Computed values

formula & case & theory & remark & ⟨ICOHP⟩ of intact Ge–Ge back bonds, before modification, surface Ge sites taking up 1 added I [eV] & ⟨ICOHP⟩ of intact Ge–Ge backbonds, after modification, surface Ge with 1 added I [eV] \\
\hline
germanium (100) surface, initially bare with p(2×2) buckled dimers, with 9.4 × 10¹⁴ I atoms/cm² adsorbed & 1.28 nm² supercell & r²SCAN+rVV10 & a rebuilt layer, which a real surface needn't reach; from a provisional projection & -4.94 & -4.79 \\